According to r2SCAN, Mg8Se7S [F-43m, no. 216] has a self-trapped hole level depth of 0.61 eV and a self-trapping energy EST of a hole of 0.09 eV.

According to r2SCAN+rVV10, K2S2 (dipotassium disulfide) [P-62m, no. 189] has a self-trapped hole level depth of 0.89 eV and a self-trapping energy EST of a hole of 0.297 eV.

According to r2SCAN, HgAl2S4 [I-4, no. 82] has a self-trapped hole level depth of 1.32 eV and a self-trapping energy EST of a hole of 0.38 eV.

At the r2SCAN level, SrSnS3 [Pnma, no. 62] shows a self-trapped hole level depth of 0.40 eV and a self-trapping energy EST of a hole of 0.13 eV.

At the r2SCAN level, NaNdO2 [I41/amd, no. 141] shows a self-trapped hole level depth of 1.03 eV and a self-trapping energy EST of a hole of 0.346 eV.

According to r2SCAN, Ba6ThO8 [Fm-3m, no. 225] has a self-trapped hole level depth of 1.21 eV and a self-trapping energy EST of a hole of 0.454 eV.

At the r2SCAN level, TiW2O8 [C2/c, no. 15] shows a self-trapped hole level depth of 1.22 eV and a self-trapping energy EST of a hole of 0.40 eV.

At the r2SCAN level, Ca2CeO4 [Pbam, no. 55] shows a self-trapped hole level depth of 0.97 eV and a self-trapping energy EST of a hole of 0.40 eV.

At the r2SCAN level, Cd2Ti3O8 [C2/m, no. 12] shows a self-trapped hole level depth of 1.32 eV, a self-trapping energy EST of a hole of 0.43 eV and an energy level above the VBM of a hole self-trapped on O of 1.32 eV.

According to r2SCAN, scheelite-type BaWO4 [I41/a] has a self-trapped hole level depth of 2.29 eV and a self-trapping energy EST of a hole of 0.597 eV.

According to r2SCAN, Ba4Hf3O10 [I4/mmm, no. 139] has a self-trapped hole level depth of 1.45 eV, a self-trapping energy EST of a hole of 0.47 eV and an energy level above the VBM of a hole self-trapped on O of 1.45 eV.